First-principles data

We ran SOGGA on Ni3CuAl6 [P3m1] and found that its volume is 13.7 Å³ per atom.
When B4 Nb1 Ta1 [#47] is calculated with r2SCAN+SOC, the volume is 9.2 Å³ per atom.